With PBEsol ΔSCF on r²SCAN+rVV10 geometries, we obtain for a surface Hf atom (bonded to 4 O and 2 F, and to N of the adsorbate; 1.1 Å below the adsorbate-free surface's top heavy atom) beside intact adsorbed NF3 on (001) facet of monoclinic-phase HfO2, fluorinated to 7.6 bridging F per nm² (adsorbed at an areal density of 0.95/nm²) (remark: its lab check passed, but had no case like this; one of several forms of this termination; the surface is metastable, as it has a lower form; at best metastable, as a reacted form is lower; less sure for a transition metal in a compound) a Hf 4f7/2 chemical shift referenced to the substrate's own Hf 4f7/2 line of 0.15 eV.